Bi1 Na1 Zn1 (space group Pnma) by r²SCAN+rVV10 → crystallographic density D_x 6.61 g/cm^3, energy above the convex hull of competing phases 11 meV atom⁻¹, cohesive energy 2.05 eV/atom, total density of states (TDOS) at E_F 0.00 per eV per atom
B19 N19 S7 Sb14 Te14 (space group P3) by r²SCAN+rVV10 → crystallographic density D_x 4.78 g/cm^3, energy above the convex hull of competing phases 39 meV atom⁻¹, cohesive energy 4.99 eV/atom
Ti2Si (space group I4/mcm) by DFT-r2SCAN → crystallographic density D_x 4.44 g/cm^3, energy above the convex hull of competing phases -1 meV atom⁻¹, cohesive energy 5.39 eV/atom, total density of states (TDOS) at E_F 0.43 per eV per atom
Bi2 Hf2 Si3 (space group Cmcm) by r²SCAN+rVV10 → crystallographic density D_x 9.92 g/cm^3, energy above the convex hull of competing phases 90 meV atom⁻¹, cohesive energy 5.12 eV/atom, total density of states (TDOS) at E_F 0.39 per eV per atom
Mo4Ir5Ge (space group P21/c) by DFT-r2SCAN → crystallographic density D_x 15.82 g/cm^3, energy above the convex hull of competing phases 72 meV atom⁻¹, cohesive energy 6.47 eV/atom, total density of states (TDOS) at E_F 0.60 per eV per atom
Ni3ScF15 (space group P-1), no spin by DFT-r2SCAN → crystallographic density D_x 3.48 g/cm^3, cohesive energy 3.66 eV/atom, total density of states (TDOS) at E_F 0.747 per eV per atom
Mg1 O6 Ti1 W1 (space group P3) by DFT-r2SCAN → crystallographic density D_x 6.18 g/cm^3, cohesive energy 6.27 eV/atom
SrIn2 (space group P63/mmc) by DFT-r2SCAN → crystallographic density D_x 5.89 g/cm^3, energy above the convex hull of competing phases -101 meV atom⁻¹, cohesive energy 2.82 eV/atom, total density of states (TDOS) at E_F 0.11 per eV per atom
Co3 Cu1 Ni3 (space group P6/mmm) by DFT-r2SCAN → crystallographic density D_x 8.88 g/cm^3, energy above the convex hull of competing phases 199 meV atom⁻¹, cohesive energy 4.40 eV/atom, total density of states (TDOS) at E_F 0.93 per eV per atom
C2 Cu1 F12 Fe2 Hf1 O4 (space group C2/c) by r²SCAN+rVV10 → crystallographic density D_x 3.72 g/cm^3, energy above the convex hull of competing phases 65 meV atom⁻¹, cohesive energy 5.10 eV/atom
Mg3RuO5 (space group Cmcm) by DFT-r2SCAN → crystallographic density D_x 4.68 g/cm^3, cohesive energy 5.11 eV/atom
N1 Rb1 (space group P4/nmm) by DFT-r2SCAN → crystallographic density D_x 2.22 g/cm^3, energy above the convex hull of competing phases 15 meV atom⁻¹, cohesive energy 2.90 eV/atom, total density of states (TDOS) at E_F 0.72 per eV per atom
NdS2 (space group P21/c) by r²SCAN+rVV10 → crystallographic density D_x 5.27 g/cm^3, energy above the convex hull of competing phases -5 meV atom⁻¹; vs experiment: NdS2 (tetragonal): density = 5.34 g/cm³
Ca2 Gd2 O5 (space group Pbam) by DFT-r2SCAN → crystallographic density D_x 5.98 g/cm^3, energy above the convex hull of competing phases 68 meV atom⁻¹, cohesive energy 6.36 eV/atom
Ge1 Nb1 O6 Sc1 (space group Pbcn) by DFT-r2SCAN → crystallographic density D_x 5.23 g/cm^3, cohesive energy 6.20 eV/atom
O5 Ta2 Zn1 (space group Amm2) by DFT-r2SCAN → crystallographic density D_x 7.59 g/cm^3, energy above the convex hull of competing phases 46 meV atom⁻¹, cohesive energy 6.61 eV/atom, total density of states (TDOS) at E_F 0.06 per eV per atom